Calculated properties

We ran r2SCAN on an As_P center in potassium difluorophosphate (space group Pnma) (sublattice concentration 1/4) and found that its energy of substitution is 4.05 eV. When a Zn_Ga center in Ga₂CuPt₄La (space group R3̄m) (sublattice concentration 1/8) is calculated with r²SCAN+SOC, the D(E) averaged from about 0.4 eV below to about 0.4 eV above EF is 0.415 states/eV per atom. We ran HSE06 on a Si_Sb center (site 2 of 4) in AlGa₅As₂Sb₄ (space group Pm) (doped with 12.5% silicon) and found that its computed largest gap near EF is 0.554 eV and its computed HOMO-LUMO energy gap ΔEHL is 0.000 eV. We ran HSE06 on Pb₃SeTe₂(010) (space group C2/c) (13.4 Å thick) (remark: doubtful: it includes the strain energy of another functional's geometry) and found that its surface formation energy is 0.25 J m⁻². When BiSc₂Se(101̄0) (space group R3̄m) (6.9 Å thick) is calculated with HSE06, the D(E) averaged from about 0.2 eV below to about 0.2 eV above EF is 0.531 states/eV per atom. When InKSbH (space group R3m) is calculated with PBEsol, the computed bandgap is 0.88 eV. We ran PBEsol on a neutral Mg_Ni center in NiMgO₃ (space group R3̄) (vs. pure elements, 40 atoms/cell) and found that its formation energy E_f is -1.00 eV. When chalcopyrite cadmium silicon diphosphide is calculated with BLYP, the computed largest gap near EF is 1.540 eV and the computed HOMO-LUMO energy gap ΔEHL is 1.540 eV. Measurements on it find a band gap of 2.2 eV (chalcopyrite, 0 K). When calcium ruthenium trioxide(112̄0) (space group R3̄c) (8.2 Å thick) is calculated with HSE06, the net magnetization is 0.40 Bohr magnetons per atom. We ran r2SCAN on ZnPtHf (space group P2₁/m) and found that its D(E) averaged from about 0.4 eV below to about 0.4 eV above EF is 0.387 states/eV per atom. We ran r²SCAN+D3(BJ) on a Sb_Mg center (site 2 of 3) in Zn₃Mg₅O₈ (space group P2/m) (sublattice concentration 1/10) (remark: doubtful: a missing or small moment may come from starting with too little spin, or none) and found that its energy of substitution is 8.75 eV. We ran SOGGA on a neutral V_Ga center (next to 4 P) in Ga₈P₅Sb₃ (space group R3) (vs. pure elements, 32 atoms/cell) (remark: doubtful: it includes the strain energy of another functional's geometry) and found that its formation energy E_f is 2.37 eV. When VTi₂Si₂Ge(010) (space group Cmmm) (12.8 Å thick) is calculated with PBEsol, the surface formation energy is 1.27 J m⁻². We ran LDA on an As_Se center (site 4 of 8) in Zn₃HgCd₄Se₈ (space group P3m1) (sublattice concentration 1/24) (remark: doubtful: it includes the strain energy of another functional's geometry) and found that its energy of substitution is 1.92 eV. When Bi₃SrBa₃LiO₁₂ (space group R3̄m) is calculated with TASK, the conduction-band effective mass is 0.41 mₑ. We ran HSE06 on a Fe_Zn center in ZnBa₂O₃ (space group C2/c) (sublattice concentration 1/4) and found that its computed largest gap near EF is 2.505 eV, its computed HOMO-LUMO energy gap ΔEHL is 2.505 eV, its net spin magnetisation per cell is 4 μ_B and its maximum local spin moment is 3.386 μ_B.